First-principles data

Calculations on Zr3Zn (Pm-3m) with r2SCAN meta-GGA yield a net moment of 0.00 μB per atom.
With r2SCAN meta-GGA, we obtain for MgNi$_4$O$_5$ (I4/m) a net moment of 0.00 μB per atom.
With r2SCAN meta-GGA, we obtain for Li2PbGeO4 (I-42m) a net moment of 0.00 μB per atom.
Calculations on Sc$_2$Zr$_2$N$_2$S$_3$ (R-3m) with r2SCAN meta-GGA yield a net moment of 0.00 μB per atom.
Calculations on CuPaCl$_6$ (R-3) with r2SCAN meta-GGA yield a net moment of 0.00 μB per atom.
With r2SCAN meta-GGA, we obtain for tetragonal NiZn a net moment of 0.00 μB per atom.
With r2SCAN+rVV10, we obtain for Hg3InSe4Br (P1) a net moment of 0.00 μB per atom.
With HSE06 hybrid DFT, we obtain for In$_2$(CN$_2$)$_3$ (C2/m) a net moment of 0.00 μB per atom.
Calculations on KLiSeO$_4$ (Cc) with r2SCAN meta-GGA yield a net moment of 0.00 μB per atom.
Calculations on CaMgAg$_2$ (Fm-3m) with DFT (PBEsol) yield a net moment of 0.00 μB per atom.
With DFT (PBEsol), we obtain for Tl$_4$BSe$_3$Br (R3m) a net moment of 0.00 μB per atom.
Calculations on CaBeC (P6$_3$/mmc) with r2SCAN meta-GGA yield a net moment of 0.00 μB per atom.
Calculations on TlCrO$_3$ (R3c) with r2SCAN+U+rVV10 yield a net moment of 0.00 μB per atom.
Calculations on BeTh$_2$O$_4$Se (Pbcm) with HSE06 hybrid DFT yield a net moment of 0.00 μB per atom.
Calculations on NaCaSbO$_4$ (Pmc2$_1$) with r2SCAN meta-GGA yield a net moment of 0.00 μB per atom.
With r2SCAN meta-GGA, we obtain for Zr$_2$TaCN$_2$ (R3m) a net moment of 0.00 μB per atom.
With r2SCAN meta-GGA, we obtain for Li$_2$IrGe (F-43m) a net moment of 0.00 μB per atom.
With r2SCAN meta-GGA, we obtain for Cs$_2$CaSnO$_4$ (Pnma) a net moment of 0.00 μB per atom.
With r2SCAN meta-GGA, we obtain for YTl2O (P4/nmm) a net moment of 0.00 μB per atom.
With r2SCAN meta-GGA, we obtain for NaAgSb (F-43m) a net moment of 0.00 μB per atom.
Calculations on YCo$_2$SnC (Cmcm) with r2SCAN meta-GGA yield a net moment of 0.00 μB per atom.
With r2SCAN meta-GGA, we obtain for Li$_4$BaCu$_3$ (P-62m) a net moment of 0.00 μB per atom.
Calculations on KMg$_2$Cd$_2$As$_3$ (R-3m) with DFT (PBEsol) yield a net moment of 0.00 μB per atom.
Calculations on Rb$_2$AgRhBr$_6$ (P-3m1) with DFT (PBEsol) yield a net moment of 0.00 μB per atom.